WVSeTe3 (P3m1), on the lattice of WMoSeTe3 / rev-vdW-DF2 / mean NN distance 2.649 Å / V-site bond length averaged over the 6 nearest neighbours 2.607 Å
Cu₂CdSnO₄ (#164) / LDA / magnetic moment per atom 0.0 μ_B/atom
ordered ZnS₀.₈₇₅Se₀.₁₂₅ (#156), +3% uniaxial deformation along [0001], cell otherwise fixed / PBE0@PBE / computed lowest direct band-gap energy E_dir 3.369 eV
Ga3AlO6 (R3) / PBE / a-axis length 5.001 Å / unit-cell parameter c 13.51 Å / calculated density 5.656 g/cm3 / mean NN distance 1.927 Å / distance from gallium to the closest atom in its first coordination shell 1.944 Å / distance from gallium to the furthest atom in its first coordination sphere 2.128 Å
ordered Mg₀.₅Zn₀.₅O (#156), +2.4% isotropic strain within the (0001) plane / rigid-ion Morse (force field) / volume 12 Å3/atom
RbH8InN4 (P4/n), +1.5% biaxial strain in the (001) plane / PET-MAD-S 1.6+D3(BJ) (machine-learned potential) / volume 12 Å3/atom
BaSnN₂C₂S₂Cl₂ (#6) / LAK / computed lowest direct band-gap energy E_dir 3.289 eV
ordered In₀.₇₅Al₀.₂₅N (#156) / WC / computed lowest direct band-gap energy E_dir 0.348 eV